DFT results

SiO2/4H-SiC (polar faces), Si atom (bonded to 4 C at 1.91 to 2.01 Å; 2.8 Å from the defect's centre; 1.1 Å into the 4H-SiC from the interface at the C face (000-1) of 4H-SiC) at an O vacancy (charge 0; 0.7 Å into the amorphous SiO2 from the interface at the C face (000-1) of 4H-SiC) in a stack by HSE06 ΔSCF (remark: atoms' shifts narrowly missed their lab check; one small model of the interface; the frozen core made Si's shifts 12% too large in test molecules) => Si 2p CLS vs. the mean BE inside defect-free 4H-SiC 0.73 eV
bixbyite In2O3 in Ia-3, defect pair of N at the O position and Ti at the In position (N_O–Ti_In), charge +2, on the In site with 6 O at 2.13 to 2.23 Å, atom: O with 1 N at 1.51 Å, 1 Ti at 1.99 Å and 2 In at 2.46 to 2.48 Å, 1.5 Å from the defect by HSE06 ΔSCF on r2SCAN geometries (remark: such values missed their lab check) => O 1s BE shift vs. pristine crystal 2.58 eV
Mo(110)/a-Al2O3/Mo(110) MIM structure with 6.2 added oxygen atoms per nm², O atom (bonded to 3 Al at 1.73 to 1.90 Å; bonded to the added Al; 2.8 Å into the amorphous Al2O3 from the electrode's outer plane) at Al on Mo's site (1.0 Å outside the electrode's outer plane) in a stack by r2SCAN ΔSCF (remark: atoms' shifts narrowly missed their lab check; one small model of the interface; the stack has a lower, rebuilt form) => O 1s core-level shift (CLS) referenced to the same atom in the defect-free cell 0.64 eV
rutile GeO2 in P4_2/mnm, defect pair of N at the O position and a vacancy on the O sublattice (N_O–V_O), charge 0, spin 1/2, about C2v symmetry by HSE06 (remark: this charge is never the stable one) => total spin population on the Ge atoms 0.55 electrons, total spin population on the N atoms 0.07 electrons, total spin population on the O atoms 0.37 electrons
Si(001)-(2×1) with SB steps having rebonded edges and H passivation away from the reaction site, reaction In(CH3)3(g) → In(CH3)2* + CH3* (dissociative adsorption) at two neighbouring rebonded atoms at a step's foot (bare Si and bare Si), 4.73 nm² cell by RPBE//r2SCAN+rVV10 (remark: r2SCAN+rVV10 missed its lab check on barriers; a barrierless path may exist; a lower path may exist) => activation energy with respect to the adsorbed reactant 0.32 eV, ΔETS with reactants at infinite separation as reference 0.43 eV, energy barrier of the reverse step 2.89 eV, maximum uphill energy along the reaction pathway, from any state to any later one 0.43 eV
C_O with an additional H near the a-SiO2/a-InGaZnO4 interface, model 2, 6.6 Å into the amorphous InGaZnO4 from interface 1 by HSE06 (remark: one site in one model; includes a wider rearrangement of the stack; an unsure charge correction; not checked against measurements) => Eb(H) referenced to H interstitial 5.0 Å inside a-InGaZnO4, bound > 0, EF = EC of a-InGaZnO4 0.49 eV
initially clean a-InGaZnO4 carrying 7.7 HCl per square nanometre, recoil ejection of GaCl from the surface, kick along the outward normal to the group GaCl as a whole with ligands that it shared with its neighbours, which has 3 Ga-O, 1 Ga-Cl and 1 Cl-Zn bonds to the surface and whose Ga lies 4.11 Å below the highest atom, 1.16 nm² cell at 0 K by r2SCAN molecular dynamics (remark: not checked against measurements; may be off, as the trajectory didn't conserve energy well; may be lower, as a weaker kick's trajectory was cut short; it passes close to another atom; a learned potential made the glass; the threshold for a recoil of one of its atoms alone could be quite different) => Eth (Ga ejected as GaCl2(OH)) 12.2 eV
α-cristobalite SiO2(101) surface with 4.9 single silanol groups per nm², band of the rock of CH3 bonded to C (the 2nd highest in wavenumber of 5 such; 2 modes per cell) at the reacting site after the step O-HfCl3* + tBuOH → O-HfCl2(OtBu)* + HCl (earlier: HfCl4 binds at O-H and loses Cl as HCl), 1.6 nm² cell by r2SCAN+rVV10 (remark: not checked against measurements; the product may have lower forms) => infrared band strength per cell for out-of-plane polarisation 2.0 km/mol